r2SCAN on r2SCAN+rVV10 geometries gives reacted SiMeCl3 (split into CH3Cl2Si (on Ir) and Cl (on Ir)) on clean Ir(111) (adsorbate coverage of 0.98 per nm²) (remark: other products may be lower) a work function (WF) of the surface with the adsorbed species of 5.12 eV.

r2SCAN+rVV10//rev-vdW-DF2 predicts that ring opening of adsorbed cyclo[CCHCHCHCHCH] to CHCHCHCHCHC* on Ni(111) (remark: not checked against measurements) has a reaction energy for separately adsorbed reactants and products of 0.04 eV.

ωB97M-V//ωB97X-D3(BJ) gives the ionizing electron–Ga(O2CH)2 collision in the gas phase that yields the Ga(O2CH) cation, a neutral O2CH fragment and 2 free electrons (remark: not checked against measurements) a reaction threshold energy from thermochemistry at 0 K of 11.67 eV.

scalar-relativistic CCSD(T) predicts that a pair of neutral Na and Rb atoms in vacuum (lowest electronic state found, relative to the separated-atom limit) (remark: not checked against measurements) has an E_int at R = 1.1 Å of 56.59 eV, an E_int at R = 1.2 Å of 40.33 eV, an E_int at R = 1.3 Å of 28.67 eV, an E_int at R = 1.4 Å of 20.24 eV, an E_int at R = 1.5 Å of 14.23 eV and an E_int at R = 1.6 Å of 10.00 eV.

r2SCAN gives m-phase Hf0.5Zr0.5O2 with P21/c symmetry (epitaxially strained to the (001) plane of the polar phase at +1% biaxial strain, in its own lowest-energy orientation, single Hf16Zr16O64 SQS) (remark: not checked against measurements) a relative energy (polar Pca2_1 film = 0) of -50.4 meV per formula unit.

HSE06 gives hydrogen in an interstitial position (H_{i}) in monoclinic hafnium(IV) oxide [No. 14] (total magnetization (μB): 0 for q = +1, 1 for q = 0, metastable minimum for q = 0) (remark: one charge is never the lowest (negative U); the host also self-traps holes; such values missed their lab check) a 0 K emission peak width (FWHM) for capture of a VBM hole by the 0 charge state of 0.54 eV.

r2SCAN+rVV10 predicts that Cl adsorbed on clean Al(110), coverage 2.2 nm⁻² (surface area of 0.90 nm² per cell) (remark: this method missed its lab check on level shifts) has a Φ of 5.12 eV and a change in surface work function compared with the surface before modification of 0.94 eV.

a collision-limit estimate on r2SCAN-D4//PBE0-D3(BJ) predicts that the gas-phase reaction HfMe(OMe)3 → HfMe(OMe)2 + OMe (remark: not checked against measurements) has an upper bound on log10(k∞/s⁻¹) at 200 °C of -34.0, an upper bound on log10(k∞/s⁻¹) at 300 °C of -24.6 and an upper bound on log10(k∞/s⁻¹) at 400 °C of -18.0.

PBEsol on rescaled r2SCAN geometries predicts that niobium monoarsenide (NbAs) [No. 109] (remark: not checked against measurements) has a bulk ballistic conductance per unit area along [001] at 300 K of 0.0222 ×10¹⁵ S/m².

r2SCAN gives tungsten hemicarbide (W2C) [No. 162] a mean net atomic charge of W from Bader (QTAIM) analysis of 0.89 e and a mean net atomic charge of C from Bader (QTAIM) analysis of -1.78 e.

r2SCAN+rVV10 predicts that the Rh(111)/w-AlN(0001)/Rh(111) capacitor in short circuit (8 cation layers, mismatch taken up by straining the fcc Rh, abrupt interfaces, no domain walls, layers counted from the electrode the polarization points away from) (remark: not checked against measurements) has a DOS at the Fermi level in cation layer 7 of 0.0065 per eV per cation and a DOS at the Fermi level in cation layer 8 of 0.017 per eV per cation.

HSE06-D3(BJ)//r2SCAN+rVV10 gives the etch step F2(g) → F (on the site's neighbour H) + F (on the site's own Si), with the surface's Si-H parted, which frees HF (the first reaction of F2 near the Si-C back bond of (*C)3SiH) on hydrogen-terminated 4H-SiC(0001) with one Si-H bond per top-layer Si atom (simulation cell of 0.98 nm²) (remark: on the hexagonally stacked one of this polytype's two terraces) a theoretical Eg of the thin slab before reaction, surface states included of 3.44 eV, a pre-reaction highest occupied energy level of the slab with respect to vacuum of -6.51 eV, an energy of the lowest unoccupied state of the initial slab, referenced to vacuum of -3.07 eV and a theoretical band gap of the thin slab with adsorbed products, including surface states of 3.42 eV.